DFT results

Crystal  Symmetry  System  Functional  Remark  Result
(100)-(2×1) Si0.5Ge0.5 with one F on each dimer atom  -  etch step (*Si)2GeF2 + F(g) → (*Si)GeF3 + *Si• (F• breaking the Ge-Si back bond, from the Ge side; once the site has reacted with 1 F2), Ge site with initial d(Ge–F) = 1.72, 1.77 Å and d(Ge–Si) = 2.39, 2.40 Å, 1.22 nm² supercell  r²SCAN+rVV10  this method missed its lab check on barriers; a barrierless path may exist; a lower path may exist; one random arrangement of the alloy; semilocal DFT tends to lower or remove radicals' barriers; the etchant has already bound at the start; the path was followed in a higher electronic state; the saddle covers only part of the step; the saddle may be that of another motion  reverse barrier 0.68 eV
orthorhombic Bi2O9SrTa2  Cmc21  point defect Hf(Bi), dopant-favourable growth limit, (Δμ_Hf, Δμ_Bi) = (-6.91, 0) eV with respect to the elements  r²SCAN with HSE06 band edges  not checked against measurements  formation energy with Fermi level at valence band top (charge +1) -1.25 eV; formation energy with Fermi level in mid gap 0.64 eV